Simulation summary

| Formula | Space group | Case | Theory | Remark | Peak emission energy Eem for electron capture at charge +1 (if radiative) [eV] |
|---|---|---|---|---|---|
| InAl3P4 | #215 | Ce-on-In substitution (Ce_In), ordered alloy | r2SCAN with HSE06 band edges | such peaks were too low in GaN; not checked against measurements | 1.62 |